First-principles data

## Be1 Mg2 Te5 Zn2 (I4̄m2, tetragonal)
HSE results
E_f: -0.72 eV per atom

## Ge1 Hf1 Y1 (P4/nmm, tetragonal)
GGA-PBEsol results
elastic stiffness constant C33: 184.2 GPa
elastic stiffness constant C44: 49.70 GPa
Poisson's ratio νH in the Hill approximation: 0.280
aggregate compressional wave velocity VP: 4.278 km s⁻¹
transverse sound velocity vt of the polycrystalline aggregate: 2.365 km s⁻¹
Debye temperature ΘD from the average sound velocity: 279.5 K

## KNa4Cl5 (Immm)
GGA-PBEsol results
volume: 23.8 A^3/atom

## Ag1 Al2 Se4 (P4̄2m, tetragonal)
LDA results
E_f: -0.59 eV per atom

## Hf2 N5 Nb1 Ti2 (R3̄m, rhombohedral)
r2SCAN+SOC results
mean density of states in a window of roughly ±0.2 eV centred on EF: 0.345 states/eV per atom

## Co1 Cu6 Ni1 (Cmmm, orthorhombic)
PET-OMat-S (machine-learned potential) results
volume: 11.6 A^3/atom

## Co2 Sn5 Y4 (C2/m, monoclinic), biaxial ε∥ = +1%, (010) plane
SevenNet-0 (machine-learned potential) results
volume: 23.9 A^3/atom

## Nb1 S6 V1 Zr1 (P3m1, trigonal)
HSE results
magnetization M: 0.12 μB per atom

## Y4Co4Ga (C2/m)
GGA-PBEsol results
Debye temperature ΘD from the average sound velocity: 270.8 K

## HgZn3Se2Te2 (R3m)
r²SCAN results
volume: 27.2 A^3/atom

## Ag2 Al2 Cu1 (I4mm, tetragonal)
vdW-DF3-opt1 results
E_f: -0.07 eV per atom

## C5 Cu1 N6 O1 Os1 (I4mm, tetragonal)
r²SCAN results
lowest photon energy hν with α ≥ 10 μm⁻¹: 3.293 eV
power reflection coefficient at 589 nm: 9.636 %
n(589 nm): 1.900
optical extinction coefficient at a wavelength of 589 nm: 0.012
n(193 nm): 1.663
optical extinction coefficient at a wavelength of 193 nm: 1.086

## Ba3CaRh2O8 (P-3m1)
HSE results
magnetization M: 0.14 μB per atom

## SrGeS2O8 (R-3m)
r²SCAN results
volume: 12.3 A^3/atom

## Al5 Fe1 Pd1 Sr1 (Imm2, orthorhombic)
r2SCAN+rVV10 results
mean density of states in a window of roughly ±0.2 eV centred on EF: 0.385 states/eV per atom
spin polarization near the Fermi level: -29.67 %
largest atomic spin magnetic moment: 2.256 μB

## Ruddlesden–Popper Sr₃Ru₂O₇ (I4/mmm, tetragonal)
HSE results
calculated energy gap: 0.00 eV

## Al8 Cd1 (I4/mmm, tetragonal)
PET-MAD-S 1.6 (machine-learned potential) results
polycrystalline shear modulus in the Voigt-Reuss-Hill approximation: 29.35 GPa
isotropic Young's modulus in the Voigt–Reuss–Hill (VRH) scheme: 78.69 GPa
elastic stiffness constant C11: 120.8 GPa
elastic stiffness constant C12: 59.20 GPa
elastic stiffness constant C13: 65.94 GPa
elastic stiffness constant C33: 117.7 GPa

## Cd1 I2 O2 Sr2 (C2/m, monoclinic)
vdW-DF3-opt2 results
volume: 25.4 A^3/atom

## InAl5P6 (C222), -2.25% biaxial strain in the (001) plane, other dimensions held
HSE06@PBE results
calculated minimum direct band gap: 2.317 eV

## Co1 Ga1 Rh1 Ti1 (F4̄3m, cubic)
SevenNet-0 (machine-learned potential) results
remark: not the ground state
aggregate compressional wave velocity VP: 4.839 km s⁻¹
transverse sound velocity vt of the polycrystalline aggregate: 1.455 km s⁻¹
Debye temperature ΘD from the average sound velocity: 206.4 K

## Ca1 O8 Sr1 Y4 (Amm2, orthorhombic), under biaxial strain of +2.4% in the (001) plane, other dimensions fixed
PET-OMAD-S (machine-learned potential) results
energy relative to the unstrained structure: 13.39 meV per atom
average in-plane stress (tensile positive): 5.973 GPa

## Al2 Cu1 Ir1 (Cmme, orthorhombic), under uniaxial strain of -2.4% in the [010] direction, other dimensions fixed
r²SCAN results
mean density of states in a window of roughly ±0.2 eV centred on EF: 0.078 states/eV per atom
energy relative to the unstrained structure: 9.004 meV per atom
uniaxial stress (tension positive): -9.275 GPa

## Ba2 Co1 O2 S2 Zn1 (P3m1, trigonal)
HSE results
E_f: -1.92 eV per atom

## In5 Ni1 (I4/mcm, tetragonal), under biaxial strain of +1.5% in the (001) plane, other dimensions fixed
GGA-PBEsol results
mean density of states in a window of roughly ±0.4 eV centred on EF: 0.364 states/eV per atom
energy relative to the unstrained structure: 3.429 meV per atom
average in-plane stress (tensile positive): 1.735 GPa